antiferrodistortive strontium titanate, aluminum substituting for titanium, charge 0, spin 1/2, about C1 symmetry, nucleus: Sr with 12 O at 2.65 to 2.86 Å, 2.79 Å from the atom with the most spin, mean of 2 alike
functional: hybrid DFT (HSE06)
remark: this charge is never the stable one; some of the distortion may be the host's own; the isotropic part lacks core polarization
principal HFCC A(⁸⁷Sr), smallest in magnitude: 2.59 MHz
⁸⁷Sr principal hyperfine coupling constant of intermediate magnitude: 3.42 MHz
strontium-87 hyperfine tensor eigenvalue with the largest absolute value: 3.54 MHz